[N12-SX] Ba4PbAt4 [C2/m], (001) surface, 10.6 Å film: theoretical band gap = 0.92 eV